Computed values

oxygen interstitial close to the amorphous Al$_2$O$_3$/amorphous In$_3$GaZn$_2$O$_8$ interface, distance 2.3 Å into a-Al$_2$O$_3$ from interface 1, bonding: 2 O (q = +2), 1 Al + 1 In + 1 Zn (q = -2); HISS (remark: one site in one model; shallow levels aren't counted; the defect moves or rebonds away from this site; its depth differs with its charge); stable charge with the Fermi level at the VBM of amorphous In3GaZn2O8 2 e; stable charge with the Fermi level at the CBM of amorphous In3GaZn2O8 -2 e